DFT results

HSE06 hybrid DFT gives a pair made of O-site N and O-site N in hexagonal La₂O₃ (P3̄m1) (charge +3, spin 1/2, on the O site with 4 La at a mean 2.39 Å and the O site with 4 La at a mean 2.39 Å, about Ci symmetry, nucleus: La with 6 O at 2.34 to 2.71 Å and 1 N at 2.98 Å, 2.98 Å from the atom with the most spin, mean of 2 alike) (remark: the isotropic part lacks core polarization) an isotropic hyperfine constant a_iso of ¹³⁹La of -3.69 MHz and an anisotropic ¹³⁹La hyperfine coupling constant b (A∥ = a + 2b) of 0.24 MHz.